Calculated properties

Crystal, Space group, Theory, Calculated energy band gap [eV]
Cu2Mg3, "P4/mbm, tetragonal", DFT (r2SCAN), 0.00
K3CrAs2O8, "P-3m1, trigonal", hybrid DFT (HSE06), 4.27
Cs3NaZn2H8, P-3m1, hybrid DFT (HSE06), 4.80
La8PSe4S3, "R-3m, rhombohedral", r²SCAN+rVV10, 0.00
Sn3AgSr2, "Fmmm, orthorhombic", DFT (r2SCAN), 0.00
HT-CoLiO2, -, hybrid DFT (HSE06), 4.23
Al4GaCu3La2, "P-4m2, tetragonal", DFT (r2SCAN), 0.00
CuSr2O2Br, "R-3m, rhombohedral", hybrid DFT (HSE06), 4.19